First-principles data

crystal  symmetry  case  functional  remark  result  measured
Al3Co4Nb  No. 139  -  r²SCAN+rVV10  -  N(E) within ~0.2 eV of EF 0.281 states/eV per atom; spin polarization ratio near the Fermi energy 48.70 %; highest spin moment of any atom 0.755 μ_B  -
AlZn2Au8  No. 12  -  r²SCAN  -  Debye temperature from elastic constants 126.6 K  -
Ag2YAl  No. 225  -  WC  -  N(E) within ~0.2 eV of EF 0.371 states/eV per atom; mean Fermi speed 6.886 10⁵ m/s  -
Al8Pt3AgRu4  No. 139  -  HSE06  doubtful: it includes the strain energy of another functional's geometry  formation energy per atom -0.98 eV atom⁻¹  -
Al8PAs3Sb4  C2  +1.5% uniaxial strain along [010]  r²SCAN  -  a 8.315 Å; b-axis lattice constant 11.92 Å; length of lattice vector c 8.320 Å; density ρ 3.860 g/cc; mean NN distance 2.500 Å; min. Sb–1NN distance 2.653 Å  -
C2H6ISb  No. 61  -  r²SCAN+D3(BJ)  -  computed Eg^dir 2.772 eV  -
TiZnGa  P63/mmc  -  r²SCAN  -  N(E) within ~0.2 eV of EF 0.440 states/eV per atom; shear modulus (VRH average) 87.49 GPa; Young's modulus (Voigt–Reuss–Hill average) 212.3 GPa; C11 248.6 GPa; C12 78.69 GPa; C13 65.32 GPa  -
Au4SrSb4  No. 87  -  PBEsol  -  C11 79.83 GPa; C12 37.88 GPa; C13 38.75 GPa; C33 102.9 GPa; C44 9.03 GPa  -
Ar  No. 166  -  r²SCAN+D3(BJ)  -  computed E_gap 9.58 eV  Ar (solid, Fm-3m): band gap 14.16 eV
PbCaTe2  No. 123  -  r²SCAN  -  bulk modulus B0 41 GPa  -
Ru4Cu  I4/m  +1.8% shear strain between [100] and [001]  MACE-MPA-0 (machine-learned potential)  -  ΔE vs. the undeformed cell 2.322 meV/atom; shear stress τ 3.049 GPa  -
Au4Pt4Zr  No. 139  -  WC  -  computed E_gap 0.00 eV  -
BiAu2Pt2Ba2AsSb2  No. 6  -  r²SCAN  -  volume per atom 25.2 Å^3/atom  -
Mn6Fe3Co2Ni  Cm  -  PBEsol  -  computed E_gap 0.00 eV  -
Mn2Pt  P-3m1  at 20 GPa  LDA  -  net spin moment 1.80 μB/atom  -
TiLi2Ag2S4  No. 8  -  PBEsol  -  volume per atom 20.4 Å^3/atom  -
HgZn3Mg6S2Te8  No. 8  +2% biaxial strain in the (100) plane  HSE06  -  volume per atom 31.2 Å^3/atom  -
ZnCdPbSe3  No. 156  -  AM05  -  hole effective mass (harmonic mean over directions) 0.627 m₀  -
C12F8N4S2  No. 12  at 3 GPa  LDA  -  computed E_gap 0.15 eV  -
C17H15NO4  No. 1  at 6 GPa  DD-RSH-CAM  -  computed Eg^dir 4.329 eV  -
BaGe7P12  No. 148  +2% biaxial strain in the (0001) plane  PBEsol  -  ΔE vs. the undeformed cell 5.699 meV/atom; mean in-plane stress σ∥ (positive = tensile) 2.131 GPa  -
KYbBr3  Pm-3m  -  PBEsol  -  volume per atom 34.2 Å^3/atom  -
Hf2ZrN  Cmmm  -  HSE06  -  volume per atom 17.7 Å^3/atom  -
Al4Ni5W  No. 123  on the lattice of WIr5Al4  HSE06  -  computed E_gap 0.00 eV  -
beta-V2O5  P21/m  +2% biaxial strain in the (001) plane  PET-OMAD-S+D3(BJ) (machine-learned potential)  -  ΔE vs. the undeformed cell 7.001 meV/atom; mean in-plane stress σ∥ (positive = tensile) 4.913 GPa  -
Bi4Au4Ba  No. 87  -  PBEsol  doubtful  N(E) within ~0.2 eV of EF 0.372 states/eV per atom  -
Sn2CoCu4Ag  No. 25  -  r²SCAN  -  formation energy per atom 0.13 eV atom⁻¹  -
LiCaH3  Pm-3m  -  PET-OMat-S+D3(BJ) (machine-learned potential)  -  volume per atom 8.9 Å^3/atom  -
Sc6Ru4FeCo  P4/mmm  +3% uniaxial strain along [100], other dimensions held  CHGNet 0.3.0 (machine-learned potential)  -  ΔE vs. the undeformed cell 6.141 meV/atom; uniaxial stress (tension positive) 3.842 GPa  -
Nb8Os  I4/mmm  -  SCAN  -  N(E) within ~0.2 eV of EF 0.979 states/eV per atom  -
C5H10CdN4O4S2  No. 19  -  mTASK  -  hole effective mass (harmonic mean over directions) 6.380 m₀  -
CdK2  No. 191  -  SCAN+rVV10  -  N(E) within ~0.2 eV of EF 0.818 states/eV per atom; mean Fermi speed 5.354 10⁵ m/s  -